Within r2SCAN+rVV10, Sr4P2O(001) grown on indium niobate (11-1) is found to have a work of separation per unit area of 1.18 J/m^2, a shortest film–substrate distance of 2.38 Å and an interface dipole of -1.89 eV.
molybdenum trioxide (100) grown on ScNiSb(100) was studied in r2SCAN+rVV10, where its work of separation per unit area equals 1.82 J/m^2, its shortest film–substrate distance equals 1.91 Å and its interface dipole equals 2.85 eV.
praseodymium niobate (110) grown on lithium antimonide (100) was studied in r2SCAN+rVV10, where its work of separation per unit area equals 1.63 J/m^2, its shortest film–substrate distance equals 1.82 Å and its interface dipole equals -1.18 eV.
dysprosium oxide (110) grown on polar orthorhombic zirconia(110) was studied in r2SCAN+rVV10, where its work of separation per unit area equals 3.25 J/m^2, its shortest film–substrate distance equals 2.09 Å and its interface dipole equals -1.10 eV.
Within r2SCAN+rVV10, potassium tetrachloropalladate(II) (100) grown on gallium arsenide (111)A, coincidence cell 2 is found to have a work of separation per unit area of 0.213 J/m^2, a shortest film–substrate distance of 3.11 Å and an interface dipole of -1.55 eV.
calcium(110) grown on Si2CN4(100) was studied in r2SCAN+rVV10 (remark: this method failed a lab check: work of separation), where its work of separation per unit area equals 1.89 J/m^2.
Within r2SCAN+rVV10, the tungsten trioxide (001) (monoclinic tungsten trioxide structure)–gold(111) interface (remark: this method failed a lab check: a work of adhesion's change between two substrates) is found to have an interface separation energy of 0.420 J/m^2, a work of adhesion (capped at twice the metal surface energy) of 0.417 J/m^2 and an angle of contact of 131 °.
silver(110) grown on beryllium telluride (110) was studied in r2SCAN+rVV10 (remark: this method failed a lab check: work of separation), where its work of separation per unit area equals 0.773 J/m^2.
Within r2SCAN+rVV10, magnesium indium sulfide (100) grown on barium antimonate (10-12) is found to have a work of separation per unit area of 1.12 J/m^2, a shortest film–substrate distance of 1.98 Å and an interface dipole of 1.91 eV.
VIr3(100) grown on Mo3B2(100) was studied in r2SCAN+rVV10, where its work of separation per unit area equals 5.82 J/m^2, its shortest film–substrate distance equals 2.08 Å and its CPD equals 0.629 eV.
Within r2SCAN+rVV10, molybdenum disilicide (001) grown on indium disilicate (110), coincidence cell 2 (remark: this method failed a lab check: work of separation) is found to have a work of separation per unit area of 1.69 J/m^2.
P41212 Ti5Si4(001) on P63/mmc Ru(0001) was studied in r2SCAN+rVV10, where its work of separation per unit area equals 4.23 J/m^2, its shortest film–substrate distance equals 2.20 Å and its CPD equals -1.48 eV.
Within r2SCAN+rVV10, magnesium chloride (0001) grown on titanium dioxide (100) [P4_2/mnm] is found to have a work of separation per unit area of 0.169 J/m^2, a shortest film–substrate distance of 2.99 Å and an interface dipole of -0.0763 eV.
Within r2SCAN+rVV10, zinc fluoride (100) grown on copper gallium oxide (11-20) is found to have a work of separation per unit area of 1.13 J/m^2, a shortest film–substrate distance of 1.84 Å and an interface dipole of 1.91 eV.
YZn(100) grown on CaGeN2(001) was studied in r2SCAN+rVV10 (remark: this method failed a lab check: work of separation), where its work of separation per unit area equals 2.78 J/m^2.
Within r2SCAN+rVV10, holmium nitride (100) grown on germanium(111) is found to have a work of separation per unit area of 1.31 J/m^2, a shortest film–substrate distance of 1.97 Å and an interface dipole of -1.41 eV.